formula  space group  system  method  remark  result
unpassivated a-HfO2 slab without adsorbates  -  inhibitor layer of butanethiol (bound by BuSH → C4H9S* + H*), 1.19 nm² cell  r2SCAN+rVV10  this method missed its lab check on layers' densities and losses; one more molecule would fit; one patch of a glass that a learned potential made  saturation coverage, until sites run out or further molecules gain over 0.5 eV less than the first 0.8 molecules per nm²
clean TiN(100)  -  reaction CHO2* → H* + CO2 at a full inhibitor layer of HCOOH (bound by HCOOH → CHO2* + ½ H2; 5.6 per nm²), 1.78 nm² cell  transition-state theory on rev-vdW-DF2//r2SCAN+rVV10  r2SCAN+rVV10 missed its lab check on layers' densities and losses  E_a,des of the gaseous product at 250 °C (Arrhenius) 0.56 eV; decadic logarithm of the rate constant for release of the gaseous product from the surface in s⁻¹ at 250 °C 9.9
In-site-doped In2O3 (Ia-3) with [Sn]/([Sn] + [In]) = 1.56% (4.8×10²⁰ cm⁻³)  -  periodic array of neutral dopants, site beside 6 O, at the undoped r2SCAN lattice, site symmetry -3, no spin-orbit coupling  r²SCAN  the same calculation in HSE06 missed its lab check; another form is close in energy, and other methods may prefer it  ε_F − ε_v 2.459 eV; absorption-edge blueshift 0.821 eV; m*_e,opt 0.330 m_0; unscreened plasma energy ħω_p 1.41 eV
SiO2(101) (α-cristobalite, 4.9 NH2 nm⁻²)  -  N atom (in C9H24HfN3; bonded to 2 C and Hf; accepting an H bond from N) of the adsorbed product of the step N-H* + Hf(NEtMe)4 → N-Hf(NEtMe)3* + HNEtMe, coverage 0.61 per nm²  HSE06 ΔSCF on r2SCAN+rVV10 geometries  its lab check passed, but had no case like this; one of several forms of this termination; the surface is metastable, as it has a lower form; the product may have lower forms  N 1s XPS binding energy referred to the vacuum level of the surface before adsorption and calibrated to a single measured peak 402.07 eV
Pca2₁ ZrO2 with 6.25% Ce on the cation sites  -  (001) film at +2% biaxial strain, one quasi-random Zr30Ce2O64 cell  r²SCAN  not checked against measurements  calculated band gap (counting any defect levels) 2.25 eV
pseudomorphic Mo film on the bare Ta-terminated θ-TaN(0001) surface  -  -  r2SCAN+rVV10  -  minimum principal in-plane strain of the film relative to its bulk bcc (110) plane (tension positive) -6.8 %; ε_max, principal misfit strain referenced to the film's own bcc (110) (tensile positive) 14.2 %; lattice mismatch strain of the film against fcc (111) at the same volume per atom (positive if the film is stretched) 4.6 %
diamond-cubic Ge  Fd-3m  Ca on Ge's site, charge -2, Ca relaxed off the site, like an interstitial beside a vacancy, no free-carrier scattering, 1e20 defects/cm³  r2SCAN + T-matrix and Boltzmann transport  this method missed its lab check on dopants that give free carriers  lattice thermal conductivity at 300 K with defect scattering from the mass difference only 56.8 W/(m·K); lattice thermal conductivity at 300 K with defect scattering from force-constant changes only 24.0 W/(m·K)
Mg-doped polar orthorhombic HfO2 (Pca2₁) with Mg on 3.12% of cation sites and charge-compensating vacancies on 1.56% of O sites  -  (111) film at -3% biaxial strain, one quasi-random Hf31MgO63 cell  r2SCAN+rVV10  -  mean Born charge of magnesium 2.25 e; mean Born charge of hafnium 5.17 e; mean Born charge of oxygen -2.58 e
Si(111), with one H on each top Si atom  -  etch step (*Si)SiF3 → *SiF + SiF2(g) (SiF2 leaving; once the site has reacted with 2 HF), 1.15 nm² cell  HSE06-D3(BJ)//r2SCAN+rVV10 with a ωB97M-V cluster correction  not checked against measurements  reaction energy excluding product desorption 1.41 eV
a-InGaZnO4 (6.9 OH/nm²)  -  surface O atom (bonded to H and Ga, and to W of the adsorbate; donating an H bond to O; 1.4 Å below the adsorbate-free surface's top heavy atom) beside the adsorbed product of the step O-WF5* + H2O → O-WF4(OH)* + HF (earlier: WF6 binds at O-H and loses F as HF), coverage 0.86 per nm²  PBEsol ΔSCF on r2SCAN+rVV10 geometries  its lab check passed, but had no case like this; one small patch, and a learned potential made the glass; the surface is metastable, as it has a lower form; the product may have lower forms  O 1s XPS binding energy referred to the vacuum level of the surface before adsorption and calibrated to a single measured peak 536.91 eV; O 1s chemical shift referenced to the substrate's own O 1s line 2.27 eV
N on O's site in amorphous In-Ga oxide (In:Ga = 1:2)  -  -  r²SCAN  a learned potential made the glass; not checked against measurements, and a related check on crystals missed  standard deviation across sites of the reaction energy ΔE for V_O (q = 0) + ½N2 → filled vacancy (q = -1) at E_F = E_CBM 0.69 eV; standard deviation across sites of the reaction energy ΔE for V_O (q = +2) + ½N2 → filled vacancy (q = -1) at E_F = E_CBM 0.84 eV
a-InGaZnO (In:Ga:Zn = 4:1:1)  -  H on metal at an O vacancy holding two H (charge 0)  r²SCAN  such values missed their lab check, which had only other elements; a learned potential made the glass; some sites include a lasting rearrangement of the glass  avg. absolute ²H QCC (C_Q, 8 sites) 0.046 MHz; min abs(C_Q) for ²H over 8 sites 0.016 MHz; unsigned quadrupolar coupling C_Q of the ²H nucleus, greatest value among 8 sites 0.077 MHz; standard deviation (1σ) of the magnitude of the ²H quadrupolar coupling constant C_Q over 8 sites 0.022 MHz
amorphous In-Ga-Zn oxide (In:Ga:Zn = 3:2:1)  -  O atom (bonded to 1 In, 2 Ga and 1 Zn; to 1 In and 2 Ga without the defect; 2.95 Å from the defect) at an O vacancy holding two H (charge 0; as two H on metals; the missing O was bonded to 2 In and 1 Zn; nearest metals In at 2.0 Å, Zn at 2.3 Å, In at 2.4 Å, Ga at 2.8 Å and Ga at 3.4 Å)  r²SCAN  such values missed their lab check; a learned potential made the glass  oxygen-17 quadrupolar coupling C_Q 2.63 MHz; electric field gradient asymmetry parameter 0.65
the gas-phase dissociative ionization e⁻ + TaEtCl3 → TaCl3 + C2H5⁺ + 2 e⁻  -  -  r2SCAN-D4//ωB97X-D3(BJ)  not checked against measurements; a ground state's spin is unsure  thermochemical onset at 0 K 10.86 eV
interstitial O near the interface of amorphous HfO2 on amorphous In3GaZn2O8  -  0.4 Å into the amorphous In3GaZn2O8 from interface 1, bonded to 1 Hf + 1 O + 2 Zn at charge 0, bonded to 2 In + 2 Zn at charge -2  HSE06  one site in one model; not converged with the cell's size; this method missed its lab check  Hubbard U of the defect level, U_eff, with q = -1 as the middle charge state -1.00 eV
amorphous In-Zn oxide (In:Zn = 2:1)  -  Zn atom (bonded to 4 O; 1.99 Å from the defect) at an O vacancy (charge +2; the missing O was bonded to 1 In and 3 Zn; nearest metals Zn at 2.0 Å, Zn at 2.0 Å, Zn at 2.3 Å, In at 2.7 Å and In at 3.3 Å)  r²SCAN  not checked against measurements; a learned potential made the glass; without the cell's charged background, about 0.2 eV higher per unit of positive charge; with the core hole its sign may differ  Zn 1s XPS binding energy shift (initial-state approximation) referenced to the mean of all Zn sites in the defect-free film 0.20 eV; defect-induced initial-state shift in the Zn 1s binding energy of the same atom 0.26 eV